Calculated properties

1. uncovered, distorted (100) face of TaN in its cubic phase, surface Ta atom (bonded to 5 N, and to Br of the adsorbate; 0.5 Å below the adsorbate-free surface's top heavy atom) beside reacted HBr (split into Br (on Ta) and H (on Ta)), θ = 0.65 nm⁻²: RPBE ΔSCF on r2SCAN+rVV10 geometries (remark: its lab check passed, but had no case like this; the thin slab distorts; the surface is metastable, as it has a lower form; the slab is probably too thin, so it may be 0.4 eV off; its calibration, in a metal, may not carry over; other products may be lower) binding energy of the Ta 4f7/2 photoemission line (zero at the Fermi level, calibrated using one measured line) 23.83 eV